Calculated properties

When orthorhombic Fe2Co4Si3Ge in Pmm2 is calculated with PBEsol, the net magnetic moment μ is 0.44 μB per atom. We ran LDA on trigonal HfMoPtS6 in P3m1 and found that its enthalpy of formation is -0.96 eV/atom.